First-principles data

Y2Fe3Co (R-3m) by r2SCAN -> crystallographic density D_x 6.81 g cm⁻³, energy relative to competing phases 41 meV per atom, E_coh 4.54 eV/atom, density of states at the Fermi level 0.29 per eV per atom
Ca₃AlP₃ (Pnma, No. 62) by r2SCAN -> crystallographic density D_x 2.50 g cm⁻³, energy relative to competing phases -31 meV per atom, E_coh 4.14 eV/atom